First-principles data

Crystal  Case  Method  Remark  Result
amorphous In-Ga oxide (In:Ga = 2:1)  O atom (bonded to 3 In and 1 Ga at 2.00 to 2.24 Å) (the higher in coupling of 2 such), defect-free, quenched sample 3  r²SCAN with semicore states  such values missed their lab check; a learned potential made the glass  ¹⁷O quadrupole coupling constant (C_Q) 2.21 MHz
amorphous InZnO_x (In/Zn = 2/1)  O atom (bonded to 3 In and 1 Zn; 3.90 Å from the defect) at an O vacancy holding one H (charge +1; as H on metal; the missing O was bonded to 4 In; nearest metals In at 2.1 Å, In at 2.2 Å, In at 2.4 Å, In at 2.8 Å and Zn at 3.7 Å)  r2SCAN  such values missed their lab check; a learned potential made the glass; the structure isn't a minimum in HSE06; the sign means little, as η is near 1  ¹⁷O quadrupole coupling constant (C_Q) -3.22 MHz; electric field gradient asymmetry parameter 0.98
amorphous oxide with a metal composition of In:Ga:Zn = 1:3:2  O atom (bonded to 3 Ga; 3.60 Å from the defect) at an O vacancy holding one H (charge -1; as H on metal; the missing O was bonded to 2 Ga and 1 Zn; nearest metals Ga at 1.5 Å, Ga at 1.7 Å, Zn at 2.3 Å, Ga at 3.2 Å and Ga at 3.3 Å)  LAK on r²SCAN geometries  such values missed their lab check; a learned potential made the glass; metals trap two of the electrons, and in HSE06 such forms are almost never as stable as charge +1  ¹⁷O quadrupole coupling constant (C_Q) 5.82 MHz
amorphous oxide with a metal composition of In:Ga:Zn = 5:1:3  O atom (bonded to 4 In at 2.15 to 2.22 Å), defect-free, quenched sample 5  LAK on r²SCAN geometries  such values missed their lab check; a learned potential made the glass  ¹⁷O quadrupole coupling constant (C_Q) 3.25 MHz
amorphous oxide with a metal composition of In:Ga:Zn = 3:1:1  O atom (bonded to 3 In and 1 Zn; 3.38 Å from the defect) at an O vacancy (charge 0; the missing O was bonded to 2 In and 2 Zn; nearest metals Zn at 1.6 Å, Zn at 1.8 Å, In at 1.8 Å, In at 2.5 Å and Zn at 3.7 Å)  HSE06 on r²SCAN geometries  such values missed their lab check; a learned potential made the glass  ¹⁷O quadrupole coupling constant (C_Q) -1.33 MHz
amorphous In-Ga-Zn oxide (In:Ga:Zn = 1:3:6)  O atom (bonded to 1 In and 4 Zn at 1.96 to 2.60 Å), defect-free, quenched sample 5  LAK on r²SCAN geometries  such values missed their lab check; a learned potential made the glass  ¹⁷O quadrupole coupling constant (C_Q) 1.39 MHz
amorphous oxide with a metal composition of In:Ga:Zn = 3:2:1  O atom (bonded to 2 In, 1 Ga and 1 Zn; 3.63 Å from the defect) at an O vacancy (charge 0; the missing O was bonded to 1 In, 2 Ga and 1 Zn; nearest metals Ga at 1.8 Å, In at 1.8 Å, Zn at 2.5 Å, Ga at 2.5 Å and Ga at 3.5 Å)  LAK on r²SCAN geometries  such values missed their lab check; a learned potential made the glass; the sign means little, as η is near 1  ¹⁷O quadrupole coupling constant (C_Q) -2.27 MHz
amorphous In-Ga-Zn oxide (In:Ga:Zn = 1:2:1)  O atom (bonded to 2 Ga and 1 Zn; 2.91 Å from the defect) at interstitial H (charge -1; as H on metal; nearest metals Ga at 1.6 Å, Zn at 2.2 Å, Zn at 2.6 Å, Ga at 3.1 Å and Ga at 3.2 Å)  LAK on r²SCAN geometries  such values missed their lab check; a learned potential made the glass; usually not the lowest form at this charge; includes a lasting rearrangement of the glass  ¹⁷O quadrupole coupling constant (C_Q) 4.80 MHz
amorphous In-Ga-Zn oxide (In:Ga:Zn = 5:1:6)  O atom (bonded to 2 In and 2 Zn; 3.03 Å from the defect) at an O vacancy (charge 0; the missing O was bonded to 4 Zn; nearest metals Zn at 1.6 Å, Zn at 1.6 Å, Zn at 1.7 Å, Zn at 2.1 Å and Ga at 3.5 Å)  r2SCAN  such values missed their lab check; a learned potential made the glass; the sign means little, as η is near 1  ¹⁷O quadrupole coupling constant (C_Q) -1.31 MHz; electric field gradient asymmetry parameter 0.99
amorphous InGaO_x (In/Ga = 1/5)  O atom (neighbours Ga at 1.81 Å (which has 4 O), Ga at 1.88 Å (5 O), In at 2.16 Å (5 O); 2.51 Å from the defect) at an O vacancy holding one H (charge -1; as H on metal; the missing O was bonded to 1 In and 2 Ga; nearest metals Ga at 1.3 Å, Ga at 2.0 Å, In at 2.2 Å, Ga at 3.5 Å and Ga at 3.6 Å)  r2SCAN  such values missed their lab check; a learned potential made the glass; metals trap two of the electrons, and in HSE06 such forms are almost never as stable as charge +1  ¹⁷O quadrupole coupling constant (C_Q) 5.54 MHz; electric field gradient asymmetry parameter 0.52
amorphous oxide with a metal composition of In:Ga:Zn = 4:1:1  O atom (bonded to 2 In, 1 Ga and 1 Zn at 1.83 to 2.33 Å), defect-free, quenched sample 7  LAK on r²SCAN geometries  such values missed their lab check; a learned potential made the glass  ¹⁷O quadrupole coupling constant (C_Q) -2.90 MHz
glassy Ga2O3  O atom (bonded to 3 Ga; 2.70 Å from the defect) at interstitial H (charge -1; as H on metal; nearest metals Ga at 1.5 Å, Ga at 2.6 Å, Ga at 2.6 Å, Ga at 2.7 Å and Ga at 3.4 Å)  HSE06 on r²SCAN geometries  such values missed their lab check; a learned potential made the glass; usually not the lowest form at this charge  ¹⁷O quadrupole coupling constant (C_Q) 4.15 MHz